Simulation summary

La<sub>2</sub>Zn<sub>5</sub>Al<sub>3</sub> in C222, Ge replacing Al (Ge<sub>Al</sub>) (5-fold site), 1 in every 9 substituted by DFT-HSE06 → D(E) averaged from about 0.4 eV below to about 0.4 eV above E<sub>F</sub> 0.334 states/eV per atom
NaSrLaF6 in P3, O substituting for F (next to 8 F, 1 La, 1 Na and 2 Sr), 8.33% O by r²SCAN+D3(BJ)-ATM → calculated widest band gap in the vicinity of the Fermi level 3.925 eV, calculated highest occupied to lowest unoccupied eigenvalue gap 1.977 eV
BaAsF in C2/m, (010) surface, 4.5 Å film by DFT-PBEsol → vacuum work function 2.84 eV
Be<sub>2</sub>Hg<sub>8</sub>Se<sub>6</sub>TeS<sub>3</sub> in C2 by DFT-HSE06 → calculated bandgap 0.47 eV
Al<sub>8</sub>C<sub>3</sub>N<sub>4</sub> in R-3m, Mg replacing Al (Mg<sub>Al</sub>) (next to 3 C), 1 in every 24 substituted by PET-OMAD-S (machine-learned potential) → substitutional energy 2.91 eV
LuScO<sub>2</sub>(11-20) slab in R-3m, 5.2 Å thin film by MS-B86bl (remark: doubtful: it includes the strain energy of another functional's geometry) → E<sub>surf</sub> 1.14 J m-2
HBiSe<sub>2</sub>O<sub>6</sub>, neutral O vacancy defect (v<sub>O</sub>) (site 4 of 6) in a sheet, supercell of 30 atoms by DFT-HSE06 (remark: doubtful) → VBM depth below vacuum 5.72 eV
CdInSbSe(11-20) slab in R3m, 6.7 Å thin film by HSEsol → E<sub>vac</sub> − E<sub>CBM</sub> 3.92 eV
HfMnO4 in P2/c by DFT-PBEsol (remark: not the ground state; without LO-TO splitting) → highest phonon wavenumber at q = 0 (without LO–TO splitting) 749 1/cm
TaMnCo<sub>2</sub>(110) slab in Fm-3m, 6.2 Å thin film by vdW-DF-C09 (remark: doubtful: it includes the strain energy of another functional's geometry) → E<sub>surf</sub> 2.96 J m-2
Tl<sub>4</sub>InBr<sub>5</sub> in I4/m by DFT-PBEsol → average volume per atom 35.1 Å³ per atom
Cs4AcY3Te8 in C2/m by MACE-MPA-0 (machine-learned potential) → G<sub>VRH</sub> 14.78 GPa, VRH Young's modulus 37.19 GPa, max. Γ phonon freq. (computed cell) 173.7 1/cm, excess enthalpy over a mechanical mixture of P63/mmc CsAcTe<sub>2</sub> and P63/mmc CsYTe<sub>2</sub> 11.31 meV/atom, polycrystalline Poisson's ratio ν (Hill average) 0.258, polycrystalline longitudinal sound velocity 2.989 km s⁻¹
Y2In3Al3N8 in P-4, neutral Y vacancy (site 2 of 2), 32-atom cell, from the pure elements by DFT-PBEsol → formation enthalpy 8.86 eV
Zr3VTe8 in R-3m by HSE06+D3(BJ) → largest single-site spin moment (m<sub>max</sub>) 1.917 Bohr magnetons
Cd<sub>3</sub>Hg<sub>2</sub>Se<sub>2</sub>Te<sub>3</sub>(010) slab in Cm, 6.7 Å thin film by DFT-HSE06 → E<sub>vac</sub> − E<sub>CBM</sub> 3.91 eV
TaW<sub>2</sub>Mo<sub>4</sub> in I4mm, neutral W-on-Ta antisite defect (W<sub>Ta</sub>), supercell of 35 atoms by rev-vdW-DF2 → D(E) averaged from about 0.4 eV below to about 0.4 eV above E<sub>F</sub> 0.502 states/eV per atom